In4N2PSb (P3m1, #156), (0001) in-plane biaxial strain of -2% / GAM / calculated electronic band gap 0.0 eV
HgZn5S3Se3 (P3m1, #156) / DFT-PBEsol / c13 43.05 GPa / c33 123.9 GPa / c44 23.91 GPa / polycrystalline Poisson's ratio ν (Hill average) 0.322 / polycrystalline longitudinal sound velocity 4.359 km s⁻¹ / transverse wave speed cT in a polycrystalline solid 2.234 km s⁻¹
Sn8Si7C (R3m, #160) / DFT-PBEsol / modulus of rigidity (Hill average) 34.01 GPa / Young's modulus (Voigt–Reuss–Hill average) 86.37 GPa / c11 108.7 GPa / c12 38.94 GPa / c13 34.78 GPa / c33 129.2 GPa
intermetallic MoIr (Amm2, #38) / r2SCAN-L / average DOS within approximately ±0.2 eV of the Fermi level 0.761 states/eV per atom
MgAgCl3 (R-3) / DFT-PBEsol (remark: without LO-TO splitting) / ω_max(Γ) 292 1/cm
Al2Se5 (C2/m), -3% uniaxial strain along [010] / SCAN+rVV10 / strain energy per atom 7.013 meV/atom / axial stress under uniaxial loading (tensile positive) -3.002 GPa
BiCuO4 (bismuth copper oxide) (Cmmm, #65), (001) in-plane biaxial strain of +1% / hybrid DFT (HSE06) / calculated electronic band gap 0.0 eV
intermetallic Fe3Ir (Pm-3n, #223) / DFT (r2SCAN) / calculated electronic band gap 0.0 eV
Li2AcGaSe3S (Cm) / DFT-PBEsol / static dielectric constant 14
MnNiPdS6 (manganese nickel palladium sulfide) (P312, #149) / SCAN+rVV10 (remark: not the ground state) / average volume per atom 18 Å³ per atom
IrPdIn (C2/m) / MACE-MPA-0 (machine-learned potential) / bulk modulus 162 GPa
Ga2Al2PSb3 (Pmm2) / DFT-PBEsol / average volume per atom 26 Å³ per atom
Be2ZnHgS4 (beryllium zinc mercury sulfide) (P-42m, #111), (001) in-plane biaxial strain of +0.5% / DFT (r2SCAN) / lowest zone-center optical phonon frequency (negative if imaginary) 66.91 1/cm / average electronic part of the relative permittivity 5.894 / static refractive index n(0) averaged over directions 2.428 / birefringence Δn (ne − no) 0.056
KTaO2 (potassium tantalum oxide) (P6_3/mmc, #194) / MACE-MPA-0 (machine-learned potential) / average volume per atom 13 Å³ per atom
intermetallic LaCu4In (F-43m, #216) / hybrid DFT (HSE06) / average volume per atom 17 Å³ per atom
Ca3ZnO4 (calcium zinc oxide) (Cmmm, #65) / DFT-PBEsol / average electronic part of the relative permittivity 4.262 / static refractive index n(0) averaged over directions 2.064